r2SCAN+rVV10 run on rutile SnO₂(110) fluorinated to 4.7 terminal and 4.7 bridging F/nm² and then modified by replacing 1.6 O/nm² at 2 F per O removed, 1.29 nm² supercell (remark: a rebuilt layer, which a real surface needn't reach; sensitive to the slab's thickness) finished: mean Bader charge per added fluorine atom bonded to 2 Sn = -0.73 e, d_F-Sn (avg.), added F bound to 2 Sn = 2.128 Å
PBEsol run on Ir [Fm-3m], in tension along [211], other stresses relaxed finished: true tensile stress σ at ε = 1% = 6.04 GPa, true tensile stress σ at ε = 2.5% = 14.2 GPa, true tensile stress σ at ε = 5% = 25.5 GPa
rev-vdW-DF2 run on surface reaction Al(N(CH₃)₂)(acac)(ads) → Al(acac)(ads) + N(CH₃)₂(ads) on the Al/Ir termination of IrAl(110), acac: acetylacetonate finished: d_TS(Al-N), breaking bond = 2.67 Å, magnitude of the imaginary vibrational wavenumber at the saddle point, slab kept rigid = 143 cm^-1, net Bader charge of the adsorbate at the transition state = 0.45 e, zero-point vibrational energy correction to the forward reaction barrier = -0.05 eV
transition-state theory on HSE06-D3(BJ)//r2SCAN+rVV10 run on amorphous HfO2 with 6.7 OH per nm², reaction Hf(NEtMe)4 → HfC12H32N4(H)* (in which the surface's O-H bond parts, with what it took from the surface in brackets; Hf(NEtMe)4 = tetrakis(ethylmethylamido)hafnium) at a full inhibitor layer of acetylacetone (enol) (bound by Hacac + OH* → C5H7O2* + H2O; 3.3 per nm²), less one molecule per cell,, 1.19 nm² cell, gas at 10 Pa (remark: not checked against measurements; a product has no bond to the surface, and might desorb; crowded by its periodic images; one patch of a glass that a learned potential made; the product can fall back, so it assumes a further step that takes 1 s; with estimated vibrations) finished: log10 of the net turnover frequency in s⁻¹ at 150 °C, neglecting competing reactions = -21.9, log10 of the net turnover frequency in s⁻¹ at 250 °C, neglecting competing reactions = -21.6, log10 of the net turnover frequency in s⁻¹ at 350 °C, neglecting competing reactions = -21.4
rev-vdW-DF2//r2SCAN+rVV10 run on bulk SrF2 [Fm-3m], etch reaction SrF2(s) + H2(g) → SrHF(g) + HF(g) (remark: only r2SCAN+rVV10 has a lab check's verdict) finished: overall reaction energy, normalized per atom removed = 6.41 eV
B2GP-PLYP-D3(BJ)//ωB97X-D3(BJ) run on gas-phase dissociative electron attachment e⁻ + Y(OMe)3 → Y(OMe)2 + OCH3⁻ (remark: not checked against measurements) finished: thermodynamic threshold (T = 0 K) = 3.22 eV
r2SCAN run on O-deficient site (V_O) with added Cl close to the a-HfO₂/a-In₂O₃ interface, at a depth of 1.0 Å in amorphous HfO₂ from interface 1 (remark: one site in one model; shallow levels aren't counted; includes a wider rearrangement of the stack) finished: stable charge state at the a-In₂O₃ VBM = 3 e, stable charge state at the CBM of amorphous In₂O₃ = 1 e
RPBE//rev-vdW-DF2 run on C2H6 adsorbed on Si-terminated CoSi2(111) (remark: the same calculation in rev-vdW-DF2 missed its lab check) finished: E_ad (negative = bound) = 0.10 eV, E_form using CH₄ gas and H₂ gas as references = 0.93 eV
B2GP-PLYP-D3(BJ)//ωB97X-D3(BJ) run on gas-phase dissociation ZnEt(nPr) → Zn(nPr) + C2H5 (remark: not checked against measurements) finished: energy required to break the bond at T = 0 K = 2.74 eV
CCSD(T)//ωB97X-D3(BJ) run on gas-phase dissociation tBuSH → StBu + H, parent molecule: tert-butanethiol (remark: not checked against measurements) finished: energy required to break the bond at T = 0 K = 3.73 eV
r2SCAN run on bixbyite In₂O₃, defect pair of In-site Si and In-site Si, net charge +2, at the In lattice position having 6 O atoms 2.13 to 2.23 Å away (remark: such values missed their lab check) finished: O 1s binding energy shift from the defect-free crystal in the initial-state approximation, for one atom 1.4 Å from the defect centre (lower value of 2 site types at this distance) = 0.41 eV, initial-state chemical shift of the oxygen 1s binding energy, referenced to the perfect lattice, for the atom with the higher value of 2 distinct kinds lying 1.4 Å from the centre of the defect = 0.48 eV, initial-state O 1s core-level shift ΔE_B with respect to the perfect crystal for the atom at 2.4 Å from the defect centre = 0.82 eV, initial-state O 1s core-level binding energy shift relative to pristine bulk for an atom 2.5 Å from the defect center (3rd highest value among 3 inequivalent site types at that distance) = 0.80 eV, initial-state O 1s core-level binding energy shift relative to the pristine crystal for an atom 2.5 Å from the defect center (2nd highest value among 3 inequivalent site types at that distance) = 0.88 eV, initial-state O 1s core-level binding-energy shift relative to the perfect crystal (single atom 2.5 Å from the defect center, highest value among 3 inequivalent sites at that distance) = 1.04 eV
r2SCAN-D4/SMD//B3LYP-D4 with no outer waters run on the aqueous equilibrium [Ge(OH)5]⁻ + H2O2 ⇌ [Ge(HO2)(OH)4]⁻ + H2O, ligand, in any protonation state: peroxide (remark: not checked against measurements, and ωB97M-V/SMD's mean absolute error on binding constants is 8.1 log units) finished: log10 equilibrium constant (25 °C) = 2.4
detailed balance with unit sticking on r2SCAN+rVV10//rev-vdW-DF2 run on MoO₂* on tetragonal MoSi₂(110) (Mo/Si termination) (remark: the same calculation in rev-vdW-DF2 missed its lab check on binding energies) finished: log10 of the thermal desorption rate constant k_des in s⁻¹ at 200 °C = -40.3, log10 of the thermal desorption rate constant k_des in s⁻¹ at 300 °C = -30.2, log10 of the thermal desorption rate constant k_des in s⁻¹ at 400 °C = -23.1
r2SCAN run on non-crystalline In-Zn oxide of metal composition In:Zn = 1:1, O atom (bonded to 1 In and 3 Zn; 3.09 Å from the defect) at an O vacancy holding one H (charge +1; as H on metal; the missing O was bonded to 4 In; nearest metals In at 2.1 Å, In at 2.2 Å, In at 2.2 Å, In at 2.4 Å and Zn at 3.5 Å) (remark: not checked against measurements; a learned potential made the glass; without the cell's charged background, about 0.2 eV higher per unit of positive charge; with the core hole its sign may differ) finished: initial-state ΔBE(O 1s) vs. the O mean in the defect-free film = 0.05 eV, ΔE_B(O 1s, initial state) with respect to the same site in the defect-free cell = -0.03 eV
ωB97M-V//ωB97X-D3(BJ) run on gas-phase ion-pair process e⁻ + MoCl(OH) → MoCl⁺ + OH⁻ + e⁻ (remark: not checked against measurements) finished: thermodynamic threshold (T = 0 K) = 10.32 eV
LAK on r2SCAN geometries run on amorphous In-Ga-Zn oxide (In:Ga:Zn = 4:2:3), O atom (bonded to 2 In and 1 Ga; 3.04 Å from the defect) at interstitial H (charge -1; as H on metal; nearest metals In at 1.9 Å, In at 2.1 Å, In at 3.0 Å, Zn at 3.3 Å and Ga at 3.6 Å) (remark: such values missed their lab check; a learned potential made the glass; usually not the lowest form at this charge; the sign means little, as η is near 1) finished: C_Q (e²qQ/h) of ¹⁷O = 5.09 MHz